Calculated properties

| crystal | space group | functional | result |
|---|---|---|---|
| FeNiSi2 | #8 | r2SCAN | electric field gradient Vzz at Fe -2.23 ×10²¹ V/m²; ηQ(Fe) 0.67; electric field gradient Vzz at Ni -1.60 ×10²¹ V/m²; ηQ(Ni) 0.10; magnitude of e²qQ/h at the Ni site 6.28 MHz; highest zero-field quadrupole resonance frequency of the Ni nuclei 3.15 MHz |
| RhPd12Cu3 | #123 | r2SCAN | average Bader volume of Rh 14.7 Å^3; average Bader volume of Pd 15.0 Å^3; average Bader volume of Cu 11.2 Å^3 |
| Ni2Ga2Si | #164 | r2SCAN | imaginary part of the interband dielectric function at 0.5 eV 14; imaginary part of the interband dielectric function at 0.75 eV 13; imaginary part of the interband dielectric function at 1 eV 21; imaginary part of the interband dielectric function at 1.25 eV 17; imaginary part of the interband dielectric function at 1.5 eV 17; imaginary part of the interband dielectric function at 2 eV 18 |
| Sc4AsS4 | #87 | r2SCAN | magnitude of e²qQ/h at the As site 65.5 MHz; highest zero-field quadrupole resonance frequency of the As nuclei 32.7 MHz; electric field gradient Vzz at S -2.17 ×10²¹ V/m²; ηQ(S) 0.07; magnitude of e²qQ/h at the S site 3.64 MHz; highest zero-field quadrupole resonance frequency of the S nuclei 1.82 MHz |
| C18H16ClNO | #4 | r²SCAN+rVV10 | CBM effective mass 2.40 m_e |
| Rb2Cd2InCl7 | I4/mmm | r²SCAN+rVV10 | electric field gradient Vzz at Rb -1.86 ×10²¹ V/m²; ηQ(Rb) 0.00; magnitude of e²qQ/h at the Rb site 6.01 MHz; highest zero-field quadrupole resonance frequency of the Rb nuclei 3.00 MHz; electric field gradient Vzz at Cd -2.51 ×10²¹ V/m²; ηQ(Cd) 0.00 |
| CuC4N2H4Cl2 | #12 | HSE06 | calculated bandgap 3.2 eV |
| SrRh6Bi4 | #187 | r2SCAN | average Bader volume of Sr 18.3 Å^3; average Bader volume of Rh 19.2 Å^3; average Bader volume of Bi 21.5 Å^3 |